Computed values

PET-OMat-S (machine-learned potential) predicts that Cr5Mo2 (I4/mmm, tetragonal) has a lowest ω_opt(Γ) (< 0 if imaginary) of 99.46 cm^-1.
DFT-PBEsol predicts that FeCo2B (Pnma, orthorhombic) (+1.2% biaxial strain in the (010) plane) has a net spin moment of 1.12 Bohr magnetons per atom.
r2SCAN+D3(BJ) gives C18H10Cl2 (P-1, triclinic) (at 3 GPa) a calculated electronic band gap of 1.00 eV.
DFT-HSE06 gives rutile tin(IV) oxide (+1.5% shear strain between [110] and [001]) a ⟨d_NN⟩ of 2.057 Å, a smallest first-neighbour distance of tin of 2.053 Å and a maximum first-shell bond length around tin of 2.071 Å.